First-principles data

Task: estimate the HSE06 result for ordered In0.25Al0.75As0.5Sb0.5 in Pm.
Answer: formation energy -0.39 eV atom⁻¹

Q: What does PET-MAD-S 1.6 (machine-learned potential) give for Ba2AuCu in Amm2?
A: The formation energy is -0.42 eV atom⁻¹.